Calculations on a Si atom (in H6NSi2; bonded to 3 H and N; one of 2 alike) of reacted trisilylamine (split into SiH3 (on Ge) and H6NSi2 (on Si)) on clean, dimerized Si0.5Ge0.5(100) with p(2x2) dimer buckling (areal coverage of 0.82 per square nanometer) with r2SCAN on r2SCAN+rVV10 geometries (remark: one random arrangement of the alloy; other products may be lower) yield a ground-state Bader charge of Si of 2.72 e, an atoms-in-molecules (AIM) charge on Si with the core vacancy present and its charge counted of 2.09 e, a number of electrons gained by the adsorbate on core-hole formation from Bader analysis, which overestimates the charge transfer of 0.16 and an initial-state ΔBE(Si 2p3/2) range across like atoms (max − min) of 0.07 eV.
With r2SCAN on r2SCAN+rVV10 geometries, we obtain for a Si atom (in a molecule with no bond to the surface; bonded to O and 3 C) of intact adsorbed SiMe3(OEt) on Ru(0001) with one hcp-bound O atom per four top-layer Ru atoms (2×2 periodicity) (areal coverage of 0.99 per square nanometer) a ground-state Bader charge of Si of 2.89 e.
Calculations on a surface Si atom (bonded to 3 N, and to C of the adsorbate; 0.2 Å below the adsorbate-free surface's top heavy atom; one of 2 alike) beside adsorbed MgCp2 (with a ligand detached from its metal) on clean β-Si3N4(0001) surface (areal coverage of 0.67 per square nanometer) with r2SCAN on r2SCAN+rVV10 geometries (remark: the surface is metastable, as it has a lower form; partly dissociated, with a bond stretched by over 18%; at best metastable, as a reacted form is lower) yield a ground-state Bader charge of Si of 2.96 e, an atoms-in-molecules (AIM) charge on Si with the core vacancy present and its charge counted of 2.58 e and an initial-state ΔBE(Si 2p3/2) range across like atoms (max − min) of 0.06 eV.
Calculations on a Si atom (in C3H7Cl2Si; bonded to C and 2 Cl, and to O of the surface) of reacted Si(nPr)Cl3 (split into C3H7Cl2Si (on Cu and O) and Cl (on Cu)) on bare Cu2O (111) substrate (areal coverage of 0.81 per square nanometer) with r2SCAN on r2SCAN+rVV10 geometries (remark: another termination may be more stable; the surface is metastable, as it has a lower form; includes a rearrangement of the slab; other products may be lower; less sure, as electrons probably drifted into a level that the hole pulls down) yield an atoms-in-molecules (AIM) charge on Si with the core vacancy present and its charge counted of 2.26 e and a number of electrons gained by the adsorbate on core-hole formation from Bader analysis, which overestimates the charge transfer of 0.42.
With DFT-r2SCAN, we obtain for boron incorporated on the silicon sublattice adjacent to beryllium incorporated on the silicon sublattice (B_{Si}–Be_{Si}) in 4H-carborundum (4H structure, charge state -1, at the silicon site coordinated by 4 carbon atoms at 1.89 to 1.90 Å) a Bader effective charge of an individual Si atom at a distance of 3.2 Å from the defect center of 2.73 e, a Bader effective charge of an individual Si atom at a distance of 3.3 Å from the defect center of 2.74 e, a Bader effective charge of an individual Si atom at a distance of 3.4 Å from the defect center of 2.72 e, a Bader effective charge of an individual C atom at a distance of 3.4 Å from the defect center of -2.28 e, a Bader effective charge of an individual Si atom at a distance of 3.8 Å from the defect center of 2.71 e and a Bader effective charge of an individual Si atom at a distance of 3.9 Å from the defect center of 2.73 e.
With r2SCAN on r2SCAN+rVV10 geometries, we obtain for a Si atom (in SiH2; bonded to 2 H, and to 3 Al of the surface) of the adsorbed product of the step SiH2Cl* → SiH2* + Cl* (earlier: SiH2Cl2 dissociates at its bond to Cl) on adsorbate-free Al(111) (areal coverage of 0.91 per square nanometer) (remark: the product may have lower forms) a ground-state Bader charge of Si of 0.21 e, an atoms-in-molecules (AIM) charge on Si with the core vacancy present and its charge counted of -0.29 e and a number of electrons gained by the adsorbate on core-hole formation from Bader analysis, which overestimates the charge transfer of 0.85.
Calculations on a Si atom (bonded to 4 O) of intact adsorbed Si(OMe)4 on adsorbate-free Cu(111) (areal coverage of 1.14 per square nanometer) with r2SCAN on r2SCAN+rVV10 geometries yield a ground-state Bader charge of Si of 3.19 e.
Calculations on a surface Si atom (bonded to 4 Ti and 2 Si, and to C of the adsorbate; level with the adsorbate-free surface's top heavy atom; one of 2 alike) beside reacted CF2 (split into CF (on Si and Ti) and F (on Ti)) on clean C54-TiSi2(001) slab (areal coverage of 0.64 per square nanometer) with r2SCAN on r2SCAN+rVV10 geometries (remark: the thin slab distorts; the surface is metastable, as it has a lower form; other products may be lower) yield a ground-state Bader charge of Si of 0.30 e and an atoms-in-molecules (AIM) charge on Si with the core vacancy present and its charge counted of -0.35 e.